Computed values

In2SeS2 (I41md, tetragonal) by r²SCAN+rVV10 => density 4.10 g/cm³, energy above competing phases 70 meV/atom, cohesive energy 3.50 eV/atom
SmPaP2 (R-3m, rhombohedral) by PBEsol, Reuss's bound at 300 K => Reuss bulk modulus at 300 K by PBEsol 109 GPa
Rb2MoSe4 (P21/m, monoclinic) by r²SCAN, of the electrons alone, at long wavelengths => birefringence 0.184, refractive index 2.198
LaN (P63mc, hexagonal) by PET-OMat, harmonic, on a structure that the potential relaxed and DFT didn't => lowest optical phonon at Γ (negative if imaginary) by a learned potential 91 cm⁻¹, highest phonon at Γ without the LO shift by a learned potential 388 cm⁻¹, lowest phonon among the waves that double the cell (negative if imaginary) by a learned potential 64 cm⁻¹, most imaginary phonon (negative, or 0 if there is none) by a learned potential 0 cm⁻¹, top of the phonon spectrum by a learned potential 528 cm⁻¹, mean phonon frequency by a learned potential 234 cm⁻¹
Sc6RuSb2 (P-62m) by DFT-PBE => spin polarisation of the current, negative for the minority spin 0.0 %, ratio of the highest to the lowest plasma frequency 1.14
SrSb2O6 (C2/m, monoclinic) by DFT-r2SCAN => mean electron mass 0.43 m_e
CuTh2Te6 (Pm) by r²SCAN+rVV10 => energy of formation -1.02 eV/atom
Li2TiH6 (P-62m, hexagonal) by DFT-r2SCAN => volume 6.9 Å³/atom